DFT results

At the r²SCAN level, silver-site cadmium (next to 8 Ca) in Ag₅Ca₆Ir (space group C2/m) (1 out of 15) shows a lattice constant a of 5.110 Å, a lattice constant b of 15.38 Å, a lattice constant c of 7.344 Å, a mean distance from the doped site to its 8 nearest neighbours of 3.193 Å and a change in volume per atom of 0.458 %.
According to PBEsol, Ti5Cu (space group Cmmm) has an energy of formation of 0.0 eV per atom.